TaLaMg2O6 (C2/m) / GGA-PBEsol / ⟨dNN⟩ (Mg site, 5-fold coordination): 2.028 angstrom